formula, symmetry, case, method, remark, ω_max(Γ) [cm⁻¹], expt.
tetragonal PbTiO3, P4mm, -1.5% uniaxial strain along [100], PET-OMAD-S (machine-learned potential), without LO-TO splitting, 668, "unstrained PbTiO3 (tetragonal, P4mm): highest zone-centre phonon = 794 cm⁻¹ (single crystal, A1(LO3) mode, Raman)"
Si2CGe, P-4m2, -2% biaxial strain in the (001) plane, PBE+D3(BJ), without LO-TO splitting, 658, -